DFT results

Mg<sub>7</sub>SiN<sub>6</sub> [Ibam] by AMSET without the carriers' screening of phonons (r2SCAN's bands fitted to HSE06's, with spin-orbit coupling) => mobility of holes at 900 K by AMSET 1 cm²/(V s), peak power factor with holes at 900 K by AMSET 2.3 μW/(cm K²), Seebeck coefficient with 10¹⁹ holes per cm³ at 900 K by AMSET 516 μV/K, peak figure of merit with holes at 900 K for an assumed lattice 0.18, mobility of holes at 900 K by AMSET along the second-best axis 1 cm²/(V s), rate at which polar phonons scatter holes in the pure crystal at 900 K 505.1 per ps